Within MACE-MPA-0 (machine-learned potential), Mn12Si3Ge in Pm-3m, #221 is found to have a shear sound speed (polycrystalline) of 3.244 km s⁻¹ and a Debye characteristic temperature from elastic data of 481.3 K. Hf3ZrIr2Ga6 in R3m, #160 was studied in PET-OMat-S (machine-learned potential), where its shear sound speed (polycrystalline) equals 2.406 km s⁻¹ and its Debye characteristic temperature from elastic data equals 311.9 K. MnCo2Ga3 in P4/mmm was studied in DFT (PBEsol), where its shear sound speed (polycrystalline) equals 2.975 km s⁻¹ and its Debye characteristic temperature from elastic data equals 433.9 K. Cd3ZnSTeSe2 in Amm2 was studied in Stillinger-Weber (force field), where its shear sound speed (polycrystalline) equals 2.299 km s⁻¹ and its Debye characteristic temperature from elastic data equals 254.4 K. Within r2SCAN meta-GGA, Mg2Cd4S4TeSe in Cm, #8 is found to have a shear sound speed (polycrystalline) of 1.982 km s⁻¹ and a Debye characteristic temperature from elastic data of 222.7 K. Within PET-MAD-S 1.6 (machine-learned potential), Ti4Pt2Si3Ge in Amm2, #38 is found to have a shear sound speed (polycrystalline) of 3.273 km s⁻¹ and a Debye characteristic temperature from elastic data of 438.8 K. Within PET-OMat-S (machine-learned potential), HfZr2Ni4Ge2Si2 in Immm is found to have a shear sound speed (polycrystalline) of 3.281 km s⁻¹ and a Debye characteristic temperature from elastic data of 443.6 K. Within PET-OMAD-S (machine-learned potential), CsRbSrSn2S4 in Cm, #8 is found to have a shear sound speed (polycrystalline) of 1.520 km s⁻¹ and a Debye characteristic temperature from elastic data of 162.6 K. RuInPb in Imma, #74 was studied in DFT (PBEsol), where its shear sound speed (polycrystalline) equals 1.883 km s⁻¹ and its Debye characteristic temperature from elastic data equals 224.0 K. Within r2SCAN meta-GGA, Ba2SrMgSi2 in Pmc2_1, #26 is found to have a shear sound speed (polycrystalline) of 2.255 km s⁻¹ and a Debye characteristic temperature from elastic data of 234.9 K. ZrMnZn3Cu in R3m, #160 was studied in DFT (PBEsol), where its shear sound speed (polycrystalline) equals 2.946 km s⁻¹ and its Debye characteristic temperature from elastic data equals 404.3 K. Ta3Mn3Co3Al2Ga in Imm2, #44 was studied in r2SCAN meta-GGA, where its shear sound speed (polycrystalline) equals 3.604 km s⁻¹ and its Debye characteristic temperature from elastic data equals 508.8 K.